r²SCAN+rVV10 with HSE06 band edges predicts that cubic ZnS(110) grown on KNdS2(0001), coincidence cell 4 (remark: 4f levels left out) has a valence band offset E_v(ZnS) − E_v(KNdS2) of -3.22 eV and a conduction band offset E_c(ZnS) − E_c(KNdS2) of -2.89 eV.

r²SCAN+rVV10 predicts that Al2Ge2O7(11-1) on top of cubic GeTe(110) has a separation work of 0.275 J m⁻², a shortest interatomic distance across the interface of 1.85 Å and an interface dipole potential of -0.251 eV.